With MACE-MPA-0 (machine-learned potential), we obtain for indium at the lead position (InPb) in PbCdSSe in R3m, rhombohedral (1 of 7 replaced) a ΔE_sub of 0.14 eV. With DFT-LDA, we obtain for Cu substituting for Ni in TiCoNiSi6 in Cm (1 in 4) a ΔE_sub of 1.55 eV. With GGA-PBEsol, we obtain for C substituting for N in TiN in I4/mmm (under +0.75% of biaxial strain in the (001) plane, 1 in 16) a ΔE_sub of 1.79 eV. With rev-vdW-DF2, we obtain for Al substituting for Cd in zinc-blende CdTe in F-43m (1 in 16) (remark: doubtful: it includes the strain energy of another functional's geometry) a ΔE_sub of 0.64 eV. Calculations on tellurium at the bromine position (TeBr) in Cs2PdBr4 in P4/mmm, tetragonal (1 of 16 replaced) with GGA-PBEsol yield a ΔE_sub of 2.24 eV. Calculations on tin at the aluminum position (SnAl) (next to 12 Al) in CuAl3 in P4/mmm, tetragonal (1 of 24 replaced) with PBEsol+D3(BJ) (remark: doubtful: it includes the strain energy of another functional's geometry) yield a ΔE_sub of 0.50 eV. Calculations on Sb substituting for Ge in B20 RuGe in P213 (1 in 16) with PET-OMAD-S (machine-learned potential) yield a ΔE_sub of 0.89 eV. Calculations on antimony at the germanium position (SbGe) in ordered Ge0.125Si0.875 in R3, rhombohedral (1 of 4 replaced) with GGA-PBE yield a ΔE_sub of 0.55 eV. With GGA-PBEsol, we obtain for indium at the tin position (InSn) in gamma-SnF2 (1 of 8 replaced) a ΔE_sub of 1.10 eV. With SevenNet-l3i5 (machine-learned potential), we obtain for indium at the silicon position (InSi) in C54-TiSi2 (doped at 1 in 24, biaxially strained by +2.4% in the (001) plane) a ΔE_sub of 1.32 eV. Calculations on S substituting for N in rock-salt ZrN in Fm-3m (1 in 16) with r2SCAN meta-GGA (remark: doubtful) yield a ΔE_sub of 2.39 eV. With GGA-PBEsol, we obtain for Nb substituting for Sn in SnSiO4 in P-421m (1 in 4) a ΔE_sub of -2.39 eV. With PBE+D3(BJ), we obtain for selenium at the arsenic position (SeAs) in cubic BAs in F-43m, cubic (1 of 16 replaced) (remark: doubtful: it includes the strain energy of another functional's geometry) a ΔE_sub of 1.72 eV. Calculations on silicon at the aluminum position (SiAl) in AlSb in P3m1, trigonal (1 of 18 replaced) with GGA-PBEsol (remark: doubtful) yield a ΔE_sub of 1.31 eV. With r2SCAN meta-GGA, we obtain for gallium at the tin position (GaSn) in Cu2FeSnS4 in Fmm2, orthorhombic (1 of 4 replaced) (remark: doubtful: it includes the strain energy of another functional's geometry) a ΔE_sub of -0.95 eV. Calculations on O substituting for N in Zr2CN in R-3m (1 in 7) with MACE-MPA-0 (machine-learned potential) yield a ΔE_sub of -1.92 eV. Calculations on copper at the silver position (CuAg) (site 4 of 4) in Ag6AlSn in Pmm2, orthorhombic (1 of 24 replaced) with GGA-PBE yield a ΔE_sub of 0.19 eV. Calculations on vanadium at the tungsten position in WO3 in P-42_1m, tetragonal (1 of 8 replaced) with WC (remark: doubtful: it includes the strain energy of another functional's geometry) yield a ΔE_sub of 1.59 eV. Calculations on fluorine at the oxygen position (FO) (next to 1 Ta) in YScTa2O8 in P2, monoclinic (1 of 16 replaced) with SevenNet-0 (machine-learned potential) yield a ΔE_sub of 0.51 eV. Calculations on gallium at the silicon position (GaSi) (next to 1 Ge and 3 Si) in ordered Si0.5Ge0.5 in R3m, rhombohedral (biaxially strained by +0.5% in the (0001) plane ({111} in cubic notation), substituted fraction 1/16) with r2SCAN meta-GGA (remark: doubtful) yield a ΔE_sub of 0.29 eV. Calculations on rubidium at the barium position (RbBa) in ordered Ba0.5Ca0.5Al4 in Cmmm, orthorhombic (1 of 4 replaced) with PET-OMat-S (machine-learned potential) yield a ΔE_sub of 1.69 eV. Calculations on Mo substituting for W in W2B in I4/mcm (1 in 16) with SevenNet-0 (machine-learned potential) yield a ΔE_sub of -0.15 eV. With PET-MAD-S 1.6 (machine-learned potential), we obtain for titanium at the hafnium position (TiHf) in HfZrCN in P4/mmm, tetragonal (1 of 8 replaced) a ΔE_sub of 0.36 eV. Calculations on arsenic at the phosphorus position (AsP) in SrZn2P2 in P-3m1, trigonal (1 of 12 replaced) with GGA-PBE (remark: doubtful: it includes the strain energy of another functional's geometry) yield a ΔE_sub of 0.15 eV.